Simulation summary

[PET-OMat-S (machine-learned potential)] tetragonal Nb2HfN (P4/nmm, tetragonal): shear modulus (Hill average) = 47.52 GPa, Young's modulus (Hill average) = 131.7 GPa, elastic constant C11 = 284.2 GPa, elastic constant C12 = 134.8 GPa, elastic constant C13 = 150.6 GPa, elastic constant C33 = 290.5 GPa
[BEEF-vdW] trigonal Cd4Zn2SeTe5 (P3m1, trigonal): volume = 33.7 Å³ per atom